{"compound": "Nb3CP", "space_group": "Cmcm", "method": "DFT-r2SCAN", "surface energy γ of the lowest-energy face in its most stable termination [J/m²]": 1.51}
{"compound": "CoScSi", "space_group": "Pnma, #62", "method": "DFT-r2SCAN", "surface energy γ of the lowest-energy face in its most stable termination [J/m²]": 1.58, "electron work function for the energetically most favorable surface orientation and termination [eV]": 3.35}
{"compound": "Al6MoZr", "space_group": "P4/mmm, #123", "method": "DFT-r2SCAN", "surface energy γ of the lowest-energy face in its most stable termination [J/m²]": 1.43, "electron work function for the energetically most favorable surface orientation and termination [eV]": 4.19}
{"compound": "Co7Fe", "space_group": "Fm-3m, #225", "method": "r²SCAN+rVV10", "surface energy γ of the lowest-energy face in its most stable termination [J/m²]": 2.72, "electron work function for the energetically most favorable surface orientation and termination [eV]": 5.16}
{"compound": "GdYPt", "space_group": "Pnma", "method": "r²SCAN+rVV10", "surface energy γ of the lowest-energy face in its most stable termination [J/m²]": 1.15, "electron work function for the energetically most favorable surface orientation and termination [eV]": 3.02}
{"compound": "Mn3Zn5", "space_group": "Cmmm, #65", "method": "r²SCAN+rVV10", "surface energy γ of the lowest-energy face in its most stable termination [J/m²]": 1.51, "electron work function for the energetically most favorable surface orientation and termination [eV]": 4.35}
{"compound": "AlFe4Si3", "space_group": "P4/mmm, #123", "method": "DFT-r2SCAN", "surface energy γ of the lowest-energy face in its most stable termination [J/m²]": 2.11, "electron work function for the energetically most favorable surface orientation and termination [eV]": 4.70}
{"compound": "C6Ta5V", "space_group": "C2/m, #12", "method": "r²SCAN+rVV10", "surface energy γ of the lowest-energy face in its most stable termination [J/m²]": 2.03, "electron work function for the energetically most favorable surface orientation and termination [eV]": 3.72}
{"compound": "C3Ta2V2", "space_group": "C2/m, #12", "method": "DFT-r2SCAN", "surface energy γ of the lowest-energy face in its most stable termination [J/m²]": 2.09, "electron work function for the energetically most favorable surface orientation and termination [eV]": 3.93}
{"compound": "HfOTi2", "space_group": "Cmmm, #65", "method": "DFT-r2SCAN", "surface energy γ of the lowest-energy face in its most stable termination [J/m²]": 2.06, "electron work function for the energetically most favorable surface orientation and termination [eV]": 3.75}
{"compound": "AsTa", "space_group": "I4_1md, #109", "method": "DFT-r2SCAN", "surface energy γ of the lowest-energy face in its most stable termination [J/m²]": 1.80}
{"compound": "Sb2Sc3Te", "space_group": "Immm, #71", "method": "r²SCAN+rVV10", "surface energy γ of the lowest-energy face in its most stable termination [J/m²]": 0.68, "electron work function for the energetically most favorable surface orientation and termination [eV]": 3.63}
{"compound": "C3Y3Zn", "space_group": "Pmma, #51", "method": "r²SCAN+rVV10", "surface energy γ of the lowest-energy face in its most stable termination [J/m²]": 1.10, "electron work function for the energetically most favorable surface orientation and termination [eV]": 3.41}
{"compound": "PtSiZr", "space_group": "Pnma, #62", "method": "DFT-r2SCAN", "surface energy γ of the lowest-energy face in its most stable termination [J/m²]": 1.86, "electron work function for the energetically most favorable surface orientation and termination [eV]": 4.31}
{"compound": "ThRh2In2", "space_group": "Cmc21", "method": "DFT-r2SCAN", "surface energy γ of the lowest-energy face in its most stable termination [J/m²]": 0.97, "electron work function for the energetically most favorable surface orientation and termination [eV]": 3.90}
{"compound": "HfN5Sc5", "space_group": "C2/m, #12", "method": "DFT-r2SCAN", "surface energy γ of the lowest-energy face in its most stable termination [J/m²]": 1.37, "electron work function for the energetically most favorable surface orientation and termination [eV]": 2.37}